DFT results

Crystal	Symmetry	System	Functional	Remark	Mean electron mass [electron masses]
tetragonal BrCl5Cs2Ge	I4mm, #107	under uniaxial strain of +3% in the [001] direction, other dimensions fixed	DFT (PBEsol)	-	0.58
Zn3Cd3SSe5	P3m1	-	DFT (PBEsol)	-	0.08
wurtzite magnesium telluride	P6_3mc, #186	[11-20] axis strained uniaxially by -1.5%	hybrid DFT (HSE06)	-	0.18
orthorhombic Nb2Se5	Pmmn, #59	-	HSE06+D3(BJ)	-	0.37
cubic C4CuInN4	P-43m, #215	-	hybrid DFT (HSE06)	-	2.14
monoclinic Bi2Cl8Mg3S2	C2/m, #12	-	rev-vdW-DF2+U	-	0.91
monoclinic C5RuSe5	C2/c, #15	8 GPa	DFT-LDA	-	0.70
orthorhombic AsGa5N2P2	Imm2, #44	[010] axis strained uniaxially by +1%	DFT (PBEsol)	-	0.07
orthorhombic BeGe2N4Zn	Aem2, #39	-	DFT (r2SCAN)	-	0.25
rhombohedral NaO6SbSc2	R3, #146	fixed NaSc2BiO6 cell	hybrid DFT (HSE06)	-	0.60
monoclinic O4TiZr	C2/m, #12	[001] axis strained uniaxially by +1.5%	DFT (r2SCAN)	doubtful	3.54
C8H6Cl4	P-1	-	rVV10	doubtful	3.27